Calculated properties

crystal & case & method & remark & result \\
\hline
free-standing (101) slab of tetragonal (P42/nmc) Hf$_{0.5}$Zr$_{0.5}$O$_2$ with 2 cation layers & indexed on a 3.6 × 3.6 × 5.2 Å cell, Hf and Zr in alternate planes, bare & r2SCAN+rVV10 & this method missed its lab check & interlayer relaxation between cation layers 1 and 2 relative to the bulk (numbered from the surface with the higher vacuum level) -3.9 % \\
brookite TiO$_2$(100) (Pbca, free-standing slab, 6 cation layers) & indexed on a 9.2 × 5.4 × 5.1 Å cell, at +2% biaxial strain, bare & r2SCAN+rVV10 & this method missed its lab check & interlayer relaxation between cation layers 1 and 2 relative to the bulk (numbered from the surface, averaged over both faces) -4.4 %; interlayer relaxation between cation layers 2 and 3 relative to the bulk (numbered from the surface, averaged over both faces) 0.6 %; interlayer relaxation between cation layers 3 and 4 relative to the bulk (numbered from the surface, averaged over both faces) -1.5 % \\
free-standing HfO$_2$ slab (parent phase: monoclinic P21/c, orientation: (001), cation layers: 4) & in-plane lattice relaxed, with areas as cut, bare & r2SCAN+rVV10 & this method missed its lab check; the film left that phase as it relaxed, and what it became depends on the search & interlayer relaxation between cation layers 1 and 2 relative to the bulk (numbered from the surface, averaged over both faces) -7.0 %; interlayer relaxation between cation layers 2 and 3 relative to the bulk (numbered from the surface, averaged over both faces) 10.7 % \\
a free-standing (010) film of 4 cation layers cut from polar orthorhombic (Pca21) ZrO2 & polar axis c, with 2 H2O taken up on each face per 27 Å² cell & r2SCAN+rVV10 & not checked against measurements; it may have no barrier to the lower form; only metastable & interlayer relaxation between cation layers 1 and 2 relative to the bulk (numbered from the surface, averaged over both faces) -1.6 %; interlayer relaxation between cation layers 2 and 3 relative to the bulk (numbered from the surface, averaged over both faces) 0.0 % \\